Calculated properties

α-quartz silica [P3$_{1}$21]; mBJ (remark: doubtful); m$_{h}$* (harmonic average over directions) 4.029 m₀